1. ZrSi₃O₈ in P2/m: PW91 electron band mass 0.84 m0
2. WMo3S8 in Imm2, +1.8% shear strain between [100] and [001]: GFN1-xTB (tight binding) (remark: doubtful: it relaxed to a cell whose proportions differ from the given one's by over 8%) electron band mass 0.84 m0
3. KCu2NbSe4 in Ama2, -0.8% biaxial strain in the (001) plane: r2SCAN (remark: doubtful) electron band mass 1.48 m0
4. Si₂N₂O in Cmc2₁, -1% uniaxial strain parallel to [001]: PBEsol electron band mass 0.46 m0
5. SnGe2SiO8 in Imm2, at 8 GPa: LDA electron band mass 0.30 m0
6. Pb₈S₆SeTe in R3̄m: WC (remark: doubtful) electron band mass 0.13 m0
7. AlB₃N₄ in Pmm2, P = 2 GPa: LDA (remark: doubtful) electron band mass 0.69 m0
8. ZnPbS₂ in Pmmn: GLLB-SC (remark: doubtful) electron band mass 0.31 m0
9. GeSSe in P3m1: r2SCAN (remark: doubtful: the gap is so narrow that the bands may be inverted) electron band mass 0.28 m0
10. BeCdNCl in P3m1: WC electron band mass 0.20 m0
11. Li₈HfO₆ in R3̄, (0001) biaxial strain, ε∥ = +2%, ε⊥ = 0: PBEsol electron band mass 0.61 m0
12. PbSbS₂Br in C2/m, +1% uniaxial strain parallel to [100]: WC electron band mass 0.29 m0
13. InGa₄P₃As₂ in R3m, (101̄0) plane strained biaxially by +2%: PBEsol electron band mass 0.04 m0
14. GaTaC₂ in P6₃mc, in the unit cell of GaVC₂: r2SCAN electron band mass 0.51 m0
15. h-BN, (0001) plane strained biaxially by -1%: non-SCC DFTB+LJ (tight binding) electron band mass 0.55 m0
16. GeZnO₂ in P3m1: PBE electron band mass 0.34 m0